DFT results

## MgZr2Ti (space group P4/mmm)
PET-MAD-S 1.6 (machine-learned potential) results
E_f: 0.05 eV atom⁻¹

## La3 O1 Sn1 (space group Pm-3m), -0.8% equibiaxial strain in (001)
SevenNet-0 (machine-learned potential) results
remark: without LO-TO splitting
maximum zone-center phonon frequency (no LO-TO splitting): 165 1/cm